## tetragonal BiPd₁₂Y₃ in No. 123, neutral interstitial yttrium, 32-atom cell, from the pure elements
hybrid DFT (HSE06) results
remark: doubtful: it includes the strain energy of another functional's geometry
defect formation energy: 4.08 eV

## Sr4BiTe2Br in I4/mmm, (100) surface, 13.2 Å film
hybrid DFT (HSE06) results
average distance from each atom to its closest neighbor: 3.272 Å
film thickness measured between the outermost atomic centers: 10.31 Å
separation of the closest pair of atoms: 3.211 Å

## orthorhombic InZr₅(100) surface in No. 65, 8.8 Å film
r2SCAN+D3(BJ) results
work function Φ: 3.85 eV

## monoclinic In₂SbAsSn₂S₂ in No. 6
DFT (r2SCAN) results
theoretical density: 5.183 g/cm³
average distance from each atom to its closest neighbor: 2.669 Å
average distance from Sb to its 4 nearest neighbors: 2.881 Å
average distance from As to its 4 nearest neighbors: 2.751 Å

## monoclinic TaBa₂Li₃N₄(001) surface in No. 15, 9.6 Å film
GW (G0W0@PBEsol) results
computed Eg (direct): 2.249 eV

## tetragonal Zn₄NiRh₃ in No. 123
HISS results
DOS near EF (about ±0.4 eV): 0.300 states/eV per atom
VRH shear modulus G: 85.72 GPa
Young's modulus E in the Hill approximation: 222.6 GPa
single-crystal elastic constant C11: 260.3 GPa
single-crystal elastic constant C12: 145.8 GPa
single-crystal elastic constant C13: 144.4 GPa

## tetragonal CoCr₂(001) surface in No. 139, 11.1 Å film
r2SCAN-L results
computed energy band gap: 0.00 eV

## hexagonal Mo₃Zn₂O₈ in No. 186, molybdenum-site tin, 1 in 6
DFT (r2SCAN) results
remark: doubtful: the cells may differ in a second way, such as a distortion that only some of them made, so their differences needn't come from the stated change
substitution energy: 2.14 eV